Computed values

[r2SCAN+D3(BJ)] I2Sr2Te [R-3m, no. 166]: effective mass of electrons = 0.63 m_e
[PET-MAD-S 1.6 (machine-learned potential)] BaBiCdF [P4/nmm, no. 129] (remark: without LO-TO splitting): maximum zone-center phonon frequency (no LO-TO splitting) = 213 cm^-1
[MACE-MPA-0+D3(BJ) (machine-learned potential)] MgS2Zr [P63/mmc, no. 194]: bulk elastic modulus = 119 GPa
[PET-OMat-S (machine-learned potential)] AsGd4GeSe2 [P2/m, no. 10]: lowest ω_opt(Γ) (< 0 if imaginary) = 65.42 cm^-1
[PBEsol] CaO6Pb2Ti [P4mm, no. 99], +1.5% biaxial strain parallel to (001), zero out-of-plane strain: effective mass of electrons = 0.35 m_e
[rVV10] monoclinic tetrathiafulvalene (C6H4S4), pressurized to 0.5 GPa: harmonic average of the effective mass of holes over crystal directions = 1.950 m_e
[r2SCAN] 36H-silicon carbide, biaxially strained by -1.5% in the (0001) plane: strain energy = 9.380 meV atom⁻¹, mean in-plane normal stress in the tension-positive convention = -9.980 GPa
[PBEsol] ordered Ga0.625Al0.375As [Amm2, no. 38]: harmonic average of the effective mass of holes over crystal directions = 0.134 m_e
[r2SCAN] Bi2CaO6Sn [P-6m2, no. 187]: harmonic average of the effective mass of holes over crystal directions = 1.680 m_e
[PET-OMat-S (machine-learned potential)] Co3Ni7 [Amm2, no. 38], uniaxial [100] strain of +2%: strain energy = 2.156 meV atom⁻¹, uniaxial stress (+ tensile, − compressive) = 3.274 GPa
[PBEsol] BaMnO4Pb [I4mm, no. 107] (remark: doubtful: it relaxed to a cell whose proportions differ from the given one's by over 8%): maximum spin magnetic moment on a single atom = 2.529 μ_B
[PET-OMat-S (machine-learned potential)] tetragonal pentatungsten trisilicide: mean atomic volume = 14.6 Å^3/atom
[SevenNet-l3i5 (machine-learned potential)] ZnTaNi2 [P4/mmm]: bulk elastic modulus = 185 GPa
[r2SCAN] ordered LaPd2Ga0.5Al1.5 [P-4m2, no. 115] (remark: doubtful): average DOS within approximately ±0.2 eV of the Fermi level = 0.700 states/eV per atom
[r2SCAN] SrZnOTe [P63mc]: mean atomic volume = 23.6 Å^3/atom
[OFR2] Ta6Nb6PdPt3 [R3]: average DOS within approximately ±0.4 eV of the Fermi level = 1.023 states/eV per atom